Simulation summary

| Crystal | Space group | Case | Functional | Defect formation energy [eV] |
|---|---|---|---|---|
| ZnCr<sub>2</sub>Te<sub>4</sub> | Fd-3m, No. 227 | neutral Zn<sub>i</sub> center, 28-atom supercell, referenced to the pure elements | PET-OMat-S (machine-learned potential) | 0.96 |
| In8P5Sb3 | Cm | neutral Sb-on-P antisite (site 1 of 5), 32-atom cell, from the pure elements | PBEsol | 0.46 |
| AgAuCl<sub>4</sub> | - | neutral Cl<sub>Au</sub> center in a sheet, 36-atom supercell, referenced to the pure elements | PBEsol | 2.02 |
| InGaP2 | R-3m | neutral In-on-P antisite (next to 1 P), 32-atom cell, from the pure elements | PET-OMat-S (machine-learned potential) | 1.58 |